WAl4 in Cm (r2SCAN structure, axes c < a < b) was studied in r2SCAN + Boltzmann transport with a constant mean free path (remark: not checked against measurements), where its transverse ordinary magnetoresistance Δρ/ρ0 (three-axis mean, B × mean free path = 100 T·nm) equals 1.2 %, its transverse ordinary magnetoresistance Δρ/ρ0 (three-axis mean, B × mean free path = 1000 T·nm) equals 40 %, its relative resistivity change from orbital motion in a longitudinal magnetic field, averaged over three axes at Bℓ = 100 T nm equals 0.35 % and its relative resistivity change from orbital motion in a longitudinal magnetic field, averaged over three axes at Bℓ = 1000 T nm equals 11 %.

GaLaMg in P-62m (r2SCAN-optimized geometry) was studied in HSE06 + Boltzmann transport with a constant mean free path (remark: not checked against measurements; its Fermi surface is small, so slight doping could change this greatly), where its transverse ordinary magnetoresistance Δρ/ρ0 (three-axis mean, B × mean free path = 100 T·nm) equals 5.5 %, its transverse ordinary magnetoresistance Δρ/ρ0 (three-axis mean, B × mean free path = 1000 T·nm) equals 220 %, its relative resistivity change from orbital motion in a longitudinal magnetic field, averaged over three axes at Bℓ = 100 T nm equals 1.6 % and its relative resistivity change from orbital motion in a longitudinal magnetic field, averaged over three axes at Bℓ = 1000 T nm equals 18 %.

Within HSE06 + Boltzmann transport with a constant mean free path, HfTe3 (hafnium tritelluride) in P21/m (relaxed using the r2SCAN functional, b the shortest axis and c the longest) (remark: not checked against measurements; without dispersion, so weakly bound layers or chains may lie too far apart) is found to have a transverse ordinary magnetoresistance Δρ/ρ0 (three-axis mean, B × mean free path = 100 T·nm) of 2.5 %, a transverse ordinary magnetoresistance Δρ/ρ0 (three-axis mean, B × mean free path = 1000 T·nm) of 51 %, a relative resistivity change from orbital motion in a longitudinal magnetic field, averaged over three axes at Bℓ = 100 T nm of 1.0 % and a relative resistivity change from orbital motion in a longitudinal magnetic field, averaged over three axes at Bℓ = 1000 T nm of 14 %.

Within r2SCAN + Boltzmann transport with a constant mean free path, Mg2Cu in Fddd (r2SCAN structure, axes a < b < c) (remark: not checked against measurements) is found to have a transverse ordinary magnetoresistance Δρ/ρ0 (three-axis mean, B × mean free path = 100 T·nm) of 4.1 %, a transverse ordinary magnetoresistance Δρ/ρ0 (three-axis mean, B × mean free path = 1000 T·nm) of 87 %, a relative resistivity change from orbital motion in a longitudinal magnetic field, averaged over three axes at Bℓ = 100 T nm of 1.9 % and a relative resistivity change from orbital motion in a longitudinal magnetic field, averaged over three axes at Bℓ = 1000 T nm of 32 %.

Within r2SCAN + spin-orbit coupling + Boltzmann transport with a constant mean free path, Au2Nb in P6/mmm (r2SCAN-optimized geometry) (remark: not checked against measurements; the lattice has imaginary phonons at 295 K in one or more functionals) is found to have a transverse ordinary magnetoresistance Δρ/ρ0 (three-axis mean, B × mean free path = 100 T·nm) of 0.62 %, a transverse ordinary magnetoresistance Δρ/ρ0 (three-axis mean, B × mean free path = 1000 T·nm) of 28 %, a relative resistivity change from orbital motion in a longitudinal magnetic field, averaged over three axes at Bℓ = 100 T nm of 0.086 % and a relative resistivity change from orbital motion in a longitudinal magnetic field, averaged over three axes at Bℓ = 1000 T nm of 1.9 %.

antiperovskite BPbSc3 (r2SCAN-optimized geometry) was studied in r2SCAN + spin-orbit coupling + Boltzmann transport with a constant mean free path (remark: not checked against measurements), where its transverse ordinary magnetoresistance Δρ/ρ0 (three-axis mean, B × mean free path = 100 T·nm) equals 7.6 %, its transverse ordinary magnetoresistance Δρ/ρ0 (three-axis mean, B × mean free path = 1000 T·nm) equals 160 %, its relative resistivity change from orbital motion in a longitudinal magnetic field, averaged over three axes at Bℓ = 100 T nm equals 4.3 % and its relative resistivity change from orbital motion in a longitudinal magnetic field, averaged over three axes at Bℓ = 1000 T nm equals 42 %.

Within r2SCAN + spin-orbit coupling + Boltzmann transport with a constant mean free path, BaMo3Se3 in P63/m (r2SCAN-optimized geometry) (remark: not checked against measurements) is found to have a transverse ordinary magnetoresistance Δρ/ρ0 (three-axis mean, B × mean free path = 100 T·nm) of 1.9 %, a transverse ordinary magnetoresistance Δρ/ρ0 (three-axis mean, B × mean free path = 1000 T·nm) of 58 %, a relative resistivity change from orbital motion in a longitudinal magnetic field, averaged over three axes at Bℓ = 100 T nm of 0.74 % and a relative resistivity change from orbital motion in a longitudinal magnetic field, averaged over three axes at Bℓ = 1000 T nm of 20 %.

Within PBEsol + Boltzmann transport with a constant mean free path, CuNbTe2 in P21/m (relaxed using the r2SCAN functional, b the shortest axis and c the longest) (remark: not checked against measurements) is found to have a transverse ordinary magnetoresistance Δρ/ρ0 (three-axis mean, B × mean free path = 100 T·nm) of 2.1 %, a transverse ordinary magnetoresistance Δρ/ρ0 (three-axis mean, B × mean free path = 1000 T·nm) of 55 %, a relative resistivity change from orbital motion in a longitudinal magnetic field, averaged over three axes at Bℓ = 100 T nm of 1.0 % and a relative resistivity change from orbital motion in a longitudinal magnetic field, averaged over three axes at Bℓ = 1000 T nm of 24 %.

Within r2SCAN + Boltzmann transport with a constant mean free path, La3Ga4Cl in I4/mcm (r2SCAN structure) (remark: not checked against measurements) is found to have a transverse ordinary magnetoresistance Δρ/ρ0 (three-axis mean, B × mean free path = 100 T·nm) of 3.2 %, a transverse ordinary magnetoresistance Δρ/ρ0 (three-axis mean, B × mean free path = 1000 T·nm) of 89 %, a relative resistivity change from orbital motion in a longitudinal magnetic field, averaged over three axes at Bℓ = 100 T nm of 0.70 % and a relative resistivity change from orbital motion in a longitudinal magnetic field, averaged over three axes at Bℓ = 1000 T nm of 11 %.

SrNi2P4 in Fddd (r2SCAN structure, axes a < b < c) was studied in HSE06 + Boltzmann transport with a constant mean free path (remark: not checked against measurements), where its transverse ordinary magnetoresistance Δρ/ρ0 (three-axis mean, B × mean free path = 100 T·nm) equals 1.8 %, its transverse ordinary magnetoresistance Δρ/ρ0 (three-axis mean, B × mean free path = 1000 T·nm) equals 56 %, its relative resistivity change from orbital motion in a longitudinal magnetic field, averaged over three axes at Bℓ = 100 T nm equals 0.61 % and its relative resistivity change from orbital motion in a longitudinal magnetic field, averaged over three axes at Bℓ = 1000 T nm equals 18 %.

CuSi2Zr in P4/nmm (r2SCAN-optimized geometry) was studied in HSE06 + Boltzmann transport with a constant mean free path (remark: not checked against measurements), where its transverse ordinary magnetoresistance Δρ/ρ0 (three-axis mean, B × mean free path = 100 T·nm) equals 2.1 %, its transverse ordinary magnetoresistance Δρ/ρ0 (three-axis mean, B × mean free path = 1000 T·nm) equals 49 %, its relative resistivity change from orbital motion in a longitudinal magnetic field, averaged over three axes at Bℓ = 100 T nm equals 1.1 % and its relative resistivity change from orbital motion in a longitudinal magnetic field, averaged over three axes at Bℓ = 1000 T nm equals 17 %.

NiTe (nickel(II) telluride) in R-3m (r2SCAN-optimized geometry) was studied in PBEsol + Boltzmann transport with a constant mean free path (remark: not checked against measurements; without dispersion, so weakly bound layers or chains may lie too far apart), where its transverse ordinary magnetoresistance Δρ/ρ0 (three-axis mean, B × mean free path = 100 T·nm) equals 0.57 %, its transverse ordinary magnetoresistance Δρ/ρ0 (three-axis mean, B × mean free path = 1000 T·nm) equals 20 %, its relative resistivity change from orbital motion in a longitudinal magnetic field, averaged over three axes at Bℓ = 100 T nm equals 0.23 % and its relative resistivity change from orbital motion in a longitudinal magnetic field, averaged over three axes at Bℓ = 1000 T nm equals 7.9 %.